formula & symmetry & case & method & remark & result \\
\hline
a-Al$_{2}$O$_{3}$/1L-MoS$_{2}$ heterostructure & - & S on O's site (charge +2; 0.6 Å into the amorphous Al2O3 from the interface; nearest its centre are S at 0.0 Å, S at 2.0 Å and Al at 2.4 Å) in a stack & PBEsol on HSE06+D3(BJ) geometries & atoms' shifts narrowly missed their lab check; one small model of the interface; includes a wider rearrangement of the stack; atoms move off their sites & defect-induced O 1s BE shift in the initial-state approximation (one atom, 3.2 Å from the defect center) 0.67 eV; defect-induced Al 2p BE shift in the initial-state approximation (one atom, 3.2 Å from the defect center) 1.10 eV; defect-induced O 1s BE shift in the initial-state approximation (one atom, 3.3 Å from the defect center) 1.08 eV; defect-induced S 2p BE shift in the initial-state approximation (one atom, 3.5 Å from the defect center) 0.48 eV; defect-induced O 1s BE shift in the initial-state approximation (one atom, 3.5 Å from the defect center) 0.68 eV; defect-induced S 2p BE shift in the initial-state approximation (one atom, 3.6 Å from the defect center) 0.51 eV \\
bare Mo(110) surface & - & O atom (bonded to C and Si) of intact adsorbed SiPh(OMe)3, adsorption density 0.65 nm⁻² & r2SCAN ΔSCF on r2SCAN+rVV10 geometries & not checked against measurements; the hole is probably overscreened in this small cell; a charge-transfer final state, so the main line may lie higher & core-level O 1s binding-energy shift (relative to O bonded to C and Si in gaseous SiPh(OMe)3, after adding the adsorbate-free surface's work function) 0.02 eV; final-state (screening) part of the O 1s shift (relative to O bonded to C and Si in gaseous SiPh(OMe)3, after adding the adsorbate-free surface's work function) -1.67 eV \\
reaction Ru(dmbd)(CO)3* → Ru(dmbd)(CO)2* + CO* on Ru(10-15) precovered with 5.9 NH per nm² & - & 1.69 nm² cell, dmbd: 2,3-dimethylbutadiene & optB88-vdW//rev-vdW-DF2 & the same calculation in rev-vdW-DF2 missed its lab check on clean surfaces' barriers; the barrier may be far too high, as the path may not begin at the reactant's lowest pose; the layer rearranges into a higher form than its reference, and a lower one may exist; the search may have missed a lower arrangement of the layer; the barrier may be far too high, as the top wasn't joined to the reactant; no saddle, as the path falls straight to the products & E$_{a}$,app along the proposed path (gas-phase reactant as reference) -2.48 eV \\
orthorhombic HfO$_{2}$ (hafnium dioxide) & #29 & defect pair of oxygen-site fluorine and hafnium-site silicon, charge 0, spin 1/2, on the O site with 3 Hf at a mean 2.10 Å, about C1 symmetry, nucleus: O with 1 Si at 1.70 Å and 2 Hf at 2.10 to 2.23 Å, 1.7 Å from the atom with the most spin & r2SCAN on HSE06 geometries & this charge is never the stable one; the electron may be partly the host's own; in a test radical the isotropic part was over 25% off the all-electron value & isotropic ¹⁷O HFCC -41.6 MHz; anisotropic part b of the ¹⁷O hyperfine interaction (A∥ = a$_{iso}$ + 2b) -6.02 MHz \\
bare Cu(100) surface & - & Mo atom (in C5MoO5; bonded to 5 C, and to 4 Cu of the surface) of reacted Mo(CO)6 (split into C5MoO5 (on Cu) and CO (on Cu)), adsorption density 0.99 nm⁻² & r2SCAN ΔSCF on r2SCAN+rVV10 geometries & its lab check passed, but had no case like this; its calibration, in a metal, may not carry over; other products may be lower; less sure for a transition metal in a compound & Mo 3d5/2 BE (vs. E$_{F}$, one-point calibration to experiment) 228.00 eV \\
product complex of Nb(N(CH$_{3}$)$_{2}$)5 + HCOOH → Nb(N(CH$_{3}$)$_{2}$)4(HCOO) + HN(CH$_{3}$)$_{2}$ (gas-phase protolysis) & - & calculated as a singlet & ωB97M-V//ωB97X-D3(BJ) & not checked against measurements & enthalpy minus the summed enthalpies of the isolated reactants, all at 298 K -135.0 kJ/mol \\
the reaction Al(CH3)ClI* → Al(CH3)Cl* + I* on Al/Cu-terminated θ-CuAl2(101) & - & - & r2SCAN+rVV10//rev-vdW-DF2 & the same calculation in rev-vdW-DF2 missed its lab check & E$_{TS}$ − E$_{IS}$, with the adsorbed reactant as initial state 0.12 eV; E$_{a}$,app (from the gas-phase reactant) -1.69 eV \\
reaction H$_{2}$O$_{2}$ + Al(NH$_{2}$)$_{2}$(NH$_{3}$)(NHAl(NH$_{2}$)$_{2}$(NH$_{3}$)) → Al(NH$_{2}$)$_{2}$(NH$_{3}$)(OOH) + Al(NH$_{2}$)$_{3}$(NH$_{3}$) in aqueous solution & - & solutes in molecular (undissociated) form, 1 M in pure water, implicit solvation only & ωB97M-V/C-PCM//B3LYP-D4 & checked against only a few measurements & Gibbs free energy change for the reaction at 25 °C -46.5 kJ/mol \\
an extra Ni atom in porous organosilicate glass (SiCOH) with two methyl groups to three Si & - & charge 0, mean over cells' lowest sites & r²SCAN & this method missed its lab check; the glass is a bond-switching model & shortest Ni–X distance (X = any atom) 1.70 angstrom \\
amorphous phase of In-Ga-Zn-O with 3:2:1 cation stoichiometry & - & O atom (of a hydroxyl; neighbours Zn at 2.20 Å (which has 4 O), In at 2.24 Å (6 O), In at 2.26 Å (5 O); H at 0.968 Å; 0.97 Å from the defect) at interstitial H (charge -1; as a hydroxyl; nearest metals In at 2.6 Å, Zn at 2.6 Å, In at 2.7 Å, Ga at 2.8 Å and Ga at 3.0 Å) & LAK on r2SCAN geometries & such values missed their lab check; a learned potential made the glass; it may ionize in a larger cell; metals trap two of the electrons, and in HSE06 such forms are almost never as stable as charge +1 & ¹⁷O C_Q -7.46 MHz; EFG asymmetry parameter η 0.37 \\
gallium zinc oxide (amorphous, 5 Ga per 1 Zn) & - & O atom (bonded to 3 Ga; 3.54 Å from the defect) at interstitial H (charge -1; as H on metal; nearest metals Ga at 1.6 Å, Ga at 1.7 Å, Ga at 2.8 Å, Ga at 3.0 Å and Ga at 3.1 Å) & LAK on r2SCAN geometries & such values missed their lab check; a learned potential made the glass; usually not the lowest form at this charge & ¹⁷O C_Q 5.31 MHz \\
theta-Al2O3 & C2/m & Hf on Al's site next to a vacancy of Al, in its lowest form at each charge & DD-r2SCAN & the spin is unsure; its two charges lie on unlike sites or axes; not checked against measurements & (0/-1) CTL above the VBM 2.53 eV; ∂(ε(0/-1) − E$_{VBM}$)/∂P 5 meV/GPa; pressure dependence of the (0/-1) level depth below E$_{C}$, d(E$_{C}$ − E$_{T}$)/dP 40 meV/GPa \\
h-BN & P63/mmc & Mg on B's site next to O on N's site, at the measured lattice, charge +1, spin 1/2, about Cs symmetry, nucleus: B with 3 N at 1.42 to 1.45 Å, 1.42 Å from the atom with the most spin, mean of 2 alike & HSE06 & - & C$_{Q}$(¹¹B) 3.77 MHz; EFG asymmetry parameter η 0.08; net unpaired spin inside the atomic Voronoi polyhedron 0.000 electrons; s-projected spin magnetization within the atom's PAW sphere -0.002 electrons; local p-channel spin population (PAW-sphere projection) -0.004 electrons \\
gas-phase reaction Rh(cod)Cp + PH$_{3}$ → Rh(PH$_{2}$)(cod) + CpH & - & cod: 1,5-cyclooctadiene & ωB97X-D3(BJ) & - & distance between the Rh and C atoms of the reacting bond in the first reactant 2.22 angstrom; Mayer's bond order for the reacting rhodium-carbon bond in the first-listed reactant 1.81; Hirshfeld charge of Rh in the first reactant 0.35 e; r(H-P) for the reacting bond of reactant 2 1.42 angstrom; H–P Mayer bond order in the second reactant (reacting bond) 0.98 \\
pristine TiN(100) & - & surface Ti atom (bonded to 5 N, and to O of the adsorbate; 0.2 Å above the adsorbate-free surface's top heavy atom) beside intact adsorbed HCHO, adsorption density 0.86 nm⁻² & r2SCAN ΔSCF on r2SCAN+rVV10 geometries & its lab check passed, but had no case like this & Ti 2p3/2 BE shift from the substrate signal 0.76 eV; Ti 2p3/2 initial-state shift vs. the substrate line 0.56 eV; Ti 2p3/2 final-state shift vs. the substrate line 0.20 eV \\
SiH$_{3}$CH$_{3}$* dissociation into SiH$_{2}$CH$_{3}$* and H* on Si-terminated CoSi$_{2}$(111) with 5.4 preadsorbed Co atoms per nm² & - & 1.12 nm² of surface per periodic cell & RPBE//rev-vdW-DF2 & not checked against measurements; an adsorbed state may be short-lived; it may split as it lands & ΔE$_{rxn}$ (species adsorbed separately) -0.62 eV \\